First-principles data

compound, case, theory, shortest bond from adsorbate C to surface Ru [Å]
In(CH3)3 on bare Ru(10-10), "coverage 1.09 per nm², reacted: split into InCH3 (on Ru) and 2 × CH3 (on Ru), 2 In-C bonds opened", vdW-DF2, 2.18